{"compound": "α-cristobalite SiO2(101) with 4.9 single silanols per nm²", "system": "etch step (*O)3SiH + HF(g) → (*O)2SiHF + *OH (HF breaking the Si-O back bond), 1.63 nm² cell", "method": "r2SCAN+rVV10", "vibrational zero-point correction to ΔE‡ with respect to the pre-reaction adsorption complex [eV]": -0.06, "ZPE correction to the transition-state energy relative to the separated reactants [eV]": 0.01, "ΔZPE_ads (before reaction) [eV]": 0.08, "ΔE_ZPE for forming the product from the separated reactants [eV]": 0.10}